Calculated properties

In the lab, LiGaMo2O8 (phase not stated) shows a density of 4.13 g/cm³ (single crystal).
Q: What does r2SCAN give for LiGaMo2O8 (space group P-1)?
A: The theoretical density is 4.21 g/cm^3, the decomposition energy ΔE_d (compound minus competing phases) is -5 meV atom⁻¹ and the cohesive energy (E_coh) is 5.36 eV atom⁻¹.

Q: What does r2SCAN give for MgCu2-type BaPt2?
A: The theoretical density is 13.74 g/cm^3, the decomposition energy ΔE_d (compound minus competing phases) is -44 meV atom⁻¹, the cohesive energy (E_coh) is 5.33 eV atom⁻¹ and the electronic density of states at the Fermi level N(E_F) is 0.46 per eV per atom.

Experiment gives MoAlB (Cmcm) a density of 6.373 g/cm³.
Q: What does r2SCAN give for MoAlB MAB phase (space group Cmcm, no. 63)?
A: The theoretical density is 6.41 g/cm^3, the decomposition energy ΔE_d (compound minus competing phases) is -44 meV atom⁻¹, the cohesive energy (E_coh) is 5.61 eV atom⁻¹ and the electronic density of states at the Fermi level N(E_F) is 0.22 per eV per atom.

Q: What does r2SCAN+rVV10 give for PbY2Si2Se8 (space group Cc, no. 9)?
A: The theoretical density is 5.35 g/cm^3, the decomposition energy ΔE_d (compound minus competing phases) is 5 meV atom⁻¹ and the cohesive energy (E_coh) is 4.49 eV atom⁻¹.

Q: What does r2SCAN give for YTa3N6 (space group P21/m, no. 11)?
A: The theoretical density is 10.47 g/cm^3, the decomposition energy ΔE_d (compound minus competing phases) is 58 meV atom⁻¹ and the cohesive energy (E_coh) is 7.05 eV atom⁻¹.

Q: What does r2SCAN give for scandium tellurate (space group P321, no. 150)?
A: The theoretical density is 4.88 g/cm^3, the decomposition energy ΔE_d (compound minus competing phases) is -77 meV atom⁻¹ and the cohesive energy (E_coh) is 5.74 eV atom⁻¹.

Task: estimate the r2SCAN+rVV10 result for RbErO2 (space group R-3m, no. 166).
Answer: theoretical density 7.21 g/cm^3 and decomposition energy ΔE_d (compound minus competing phases) -126 meV atom⁻¹

Task: estimate the r2SCAN result for PrAg2In (space group Fm-3m, no. 225).
Answer: theoretical density 8.66 g/cm^3, decomposition energy ΔE_d (compound minus competing phases) -6 meV atom⁻¹ and electronic density of states at the Fermi level N(E_F) 0.32 per eV per atom

Task: estimate the vdW-DF-cx result for Y4N3 (space group R-3m, no. 166).
Answer: theoretical density 5.56 g/cm^3, decomposition energy ΔE_d (compound minus competing phases) 5 meV atom⁻¹ and electronic density of states at the Fermi level N(E_F) 0.20 per eV per atom

Task: estimate the r2SCAN result for Sc4Ir7Si6 (space group Im-3m, no. 229).
Answer: theoretical density 10.90 g/cm^3, decomposition energy ΔE_d (compound minus competing phases) -29 meV atom⁻¹, cohesive energy (E_coh) 6.64 eV atom⁻¹ and electronic density of states at the Fermi level N(E_F) 0.37 per eV per atom

Q: What does r2SCAN+rVV10 give for Ge3AsP2 (space group C2/m)?
A: The theoretical density is 4.41 g/cm^3, the decomposition energy ΔE_d (compound minus competing phases) is 1 meV atom⁻¹ and the cohesive energy (E_coh) is 3.75 eV atom⁻¹.

Task: estimate the r2SCAN+rVV10 result for ordered Mg2.5Zn0.5N2 (space group Pmmn, no. 59).
Answer: theoretical density 3.34 g/cm^3, decomposition energy ΔE_d (compound minus competing phases) 93 meV atom⁻¹ and cohesive energy (E_coh) 3.73 eV atom⁻¹

Q: What does r2SCAN give for MnFeAl (space group P-3m1, no. 164) (no spin)?
A: The theoretical density is 6.86 g/cm^3, the cohesive energy (E_coh) is 3.65 eV atom⁻¹ and the electronic density of states at the Fermi level N(E_F) is 0.754 per eV per atom.

Q: What does r2SCAN give for Hf2ZrC3 (space group P-3m1, no. 164)?
A: The theoretical density is 10.57 g/cm^3, the decomposition energy ΔE_d (compound minus competing phases) is 3 meV atom⁻¹ and the electronic density of states at the Fermi level N(E_F) is 0.12 per eV per atom.

Task: estimate the r2SCAN+rVV10 result for Pd2In3 (space group P-3m1, no. 164).
Answer: theoretical density 9.41 g/cm^3, decomposition energy ΔE_d (compound minus competing phases) -37 meV atom⁻¹, cohesive energy (E_coh) 3.92 eV atom⁻¹ and electronic density of states at the Fermi level N(E_F) 0.26 per eV per atom

Q: What does r2SCAN+rVV10 give for LiCd2InS4 (space group Cm, no. 8)?
A: The theoretical density is 4.14 g/cm^3, the decomposition energy ΔE_d (compound minus competing phases) is 21 meV atom⁻¹ and the cohesive energy (E_coh) is 3.33 eV atom⁻¹.

Q: What does r2SCAN give for Ti4Al2CO (space group P-3m1, no. 164)?
A: The theoretical density is 4.25 g/cm^3, the decomposition energy ΔE_d (compound minus competing phases) is 55 meV atom⁻¹, the cohesive energy (E_coh) is 5.73 eV atom⁻¹ and the electronic density of states at the Fermi level N(E_F) is 0.41 per eV per atom.

Task: estimate the r2SCAN result for Bi2MnScO6 (space group P-1, no. 2).
Answer: theoretical density 8.11 g/cm^3, decomposition energy ΔE_d (compound minus competing phases) 62 meV atom⁻¹ and cohesive energy (E_coh) 4.96 eV atom⁻¹

Q: What does r2SCAN give for NaRuO2 (space group C2/m, no. 12)?
A: The theoretical density is 6.02 g/cm^3, the decomposition energy ΔE_d (compound minus competing phases) is 62 meV atom⁻¹, the cohesive energy (E_coh) is 4.57 eV atom⁻¹ and the electronic density of states at the Fermi level N(E_F) is 0.11 per eV per atom.

Task: estimate the r2SCAN result for Ni3RhGa4 (space group P4/mmm).
Answer: theoretical density 9.39 g/cm^3, decomposition energy ΔE_d (compound minus competing phases) 47 meV atom⁻¹, cohesive energy (E_coh) 4.27 eV atom⁻¹ and electronic density of states at the Fermi level N(E_F) 0.36 per eV per atom

Task: estimate the r2SCAN+rVV10 result for CdSbSe2Cl (space group Pnma, no. 62).
Answer: theoretical density 5.57 g/cm^3, decomposition energy ΔE_d (compound minus competing phases) -6 meV atom⁻¹ and cohesive energy (E_coh) 2.89 eV atom⁻¹

Task: estimate the r2SCAN+rVV10 result for La3ZnO (space group Pm-3m, no. 221).
Answer: theoretical density 6.62 g/cm^3, decomposition energy ΔE_d (compound minus competing phases) 28 meV atom⁻¹, cohesive energy (E_coh) 4.79 eV atom⁻¹ and electronic density of states at the Fermi level N(E_F) 0.64 per eV per atom

Task: estimate the r2SCAN+rVV10 result for HfTa2Te6 (space group C2/m, no. 12).
Answer: theoretical density 8.61 g/cm^3, decomposition energy ΔE_d (compound minus competing phases) 29 meV atom⁻¹, cohesive energy (E_coh) 4.85 eV atom⁻¹ and electronic density of states at the Fermi level N(E_F) 0.40 per eV per atom

Task: estimate the r2SCAN result for La3SiN (space group Pnma, no. 62).
Answer: theoretical density 6.03 g/cm^3, decomposition energy ΔE_d (compound minus competing phases) 22 meV atom⁻¹, cohesive energy (E_coh) 5.21 eV atom⁻¹ and electronic density of states at the Fermi level N(E_F) 0.82 per eV per atom

Q: What does r2SCAN give for NaV2O4 (space group Pmmn, no. 59)?
A: The theoretical density is 3.80 g/cm^3, the decomposition energy ΔE_d (compound minus competing phases) is 45 meV atom⁻¹ and the cohesive energy (E_coh) is 5.63 eV atom⁻¹.

Q: What does r2SCAN give for Ba2ScUO6 (space group Fm-3m)?
A: The theoretical density is 7.05 g/cm^3, the decomposition energy ΔE_d (compound minus competing phases) is -77 meV atom⁻¹ and the cohesive energy (E_coh) is 6.64 eV atom⁻¹.

Q: What does r2SCAN give for lithium calcium silicate (space group I-42m, no. 121)?
A: The theoretical density is 2.97 g/cm^3, the decomposition energy ΔE_d (compound minus competing phases) is -19 meV atom⁻¹ and the cohesive energy (E_coh) is 5.57 eV atom⁻¹.

In experiments on Al4SiO8 (2:1 mullite, Pbam), the density is 3.125 g/cm³ (298 K, X-ray diffraction).
Task: estimate the r2SCAN result for Al4SiO8 (space group C2/m, no. 12).
Answer: theoretical density 3.55 g/cm^3, decomposition energy ΔE_d (compound minus competing phases) 61 meV atom⁻¹ and cohesive energy (E_coh) 6.40 eV atom⁻¹

Q: What does r2SCAN give for Y4NiS3 (space group P2/c, no. 13)?
A: The theoretical density is 4.91 g/cm^3, the decomposition energy ΔE_d (compound minus competing phases) is 29 meV atom⁻¹, the cohesive energy (E_coh) is 5.54 eV atom⁻¹ and the electronic density of states at the Fermi level N(E_F) is 0.40 per eV per atom.

Q: What does r2SCAN give for LaCuGe2 (space group Cmcm, no. 63)?
A: The theoretical density is 7.18 g/cm^3, the decomposition energy ΔE_d (compound minus competing phases) is -16 meV atom⁻¹, the cohesive energy (E_coh) is 4.57 eV atom⁻¹ and the electronic density of states at the Fermi level N(E_F) is 0.27 per eV per atom.

Task: estimate the optB86b-vdW result for Si2Se (space group Cmcm).
Answer: theoretical density 3.27 g/cm^3, decomposition energy ΔE_d (compound minus competing phases) 45 meV atom⁻¹ and electronic density of states at the Fermi level N(E_F) 0.03 per eV per atom

Q: What does r2SCAN give for HfTa2C (space group Cmmm, no. 65)?
A: The theoretical density is 14.31 g/cm^3, the decomposition energy ΔE_d (compound minus competing phases) is 80 meV atom⁻¹, the cohesive energy (E_coh) is 7.96 eV atom⁻¹ and the electronic density of states at the Fermi level N(E_F) is 0.52 per eV per atom.